First-principles data

compound; symmetry; functional; remark; magnetization M [Bohr magnetons per atom]
La2Sc2O5; Pnma, No. 62; r2SCAN; -; 0.00
PdPtS2; P4_2/m, No. 84; HSE06; -; 0.00
SrTa2O6; P-31m, No. 162; HSEsol; -; 0.00
CdZnIn4Sn2As8; P-42m, No. 111; HSE06+D3; -; 0.00
SmB3O6; C2/c; r2SCAN; 4f moments left out; 0.00
As2TeS2; P2_1, No. 4; r²SCAN+rVV10; -; 0.00
Fe2SnS4; P-42m, No. 111; r2SCAN; -; 0.00
MgTi2O4; P4_1, No. 76; r²SCAN+U; -; 0.00